{"formula": "Co2LaAs2", "sg": "No. 139", "xc": "r²SCAN", "C11 [GPa]": 220, "C12 [GPa]": 52.9, "C13 [GPa]": 81.1, "C33 [GPa]": 97.2, "C44 [GPa]": 75.6, "C66 [GPa]": 67.5}
{"formula": "Ga3CuMg2", "sg": "No. 25", "xc": "r²SCAN", "C44 [GPa]": 45.4, "C55 [GPa]": 4.2, "C66 [GPa]": 18.6}
{"formula": "Ti3Zr2Ge4", "sg": "No. 14", "xc": "r²SCAN", "C44 [GPa]": 87.2, "C55 [GPa]": 81.2, "C66 [GPa]": 108, "C15 [GPa]": 5.2, "C25 [GPa]": -1.2, "C35 [GPa]": 0.5}
{"formula": "BaSr4Cu2N4", "sg": "P4/ncc", "xc": "r²SCAN", "C11 [GPa]": 85.8, "C12 [GPa]": 42.6, "C13 [GPa]": 33.5, "C33 [GPa]": 116, "C44 [GPa]": 21.8, "C66 [GPa]": 30.0}